We ran HSE06-D3(BJ)//r²SCAN+rVV10 on the reaction Si2Cl6(g) → SiCl3* + SiCl3* (dissociative adsorption) at the two atoms of one dimer (bare Ge and bare Ge) on otherwise H-covered Ge(001)-2×1 (2.56 nm² cell) (remark: r2SCAN+rVV10 missed its lab check on barriers; a higher saddle may lie on the way; a lower path may exist; other bonds change too) and found that its forward barrier from an intermediate state is 2.06 eV, its apparent barrier referenced to separated reactants is 0.10 eV and its ΔE‡_rev is 2.88 eV.